NaFeF6 in R-3 | RS-DDH | largest on-site spin moment 2.803 Bohr magnetons
monoclinic Ru₂Co₃Ni in Pm, No. 6 | PBEsol | heat of formation 0.11 eV/atom
tetragonal Sc₃VCo₄ in P4/mmm, No. 123 | SevenNet-0 (machine-learned potential) | elastic tensor component C44 47.43 GPa | Poisson's ratio (Voigt–Reuss–Hill average) 0.374 | longitudinal sound speed in the polycrystalline material 6.084 km/s | polycrystalline shear wave velocity 2.732 km/s | θ_D from elastic constants 377.8 K
cubic TiCo in Pm3̄m, No. 221, (110) biaxial strain, ε = -1% | PBEsol | mass density 7.044 g/cm³ | ⟨d_NN⟩ 2.521 Å | minimum first-shell distance around Co 2.521 Å | maximum first-shell bond length around cobalt 2.556 Å | strain along the (110) plane normal 1.083 %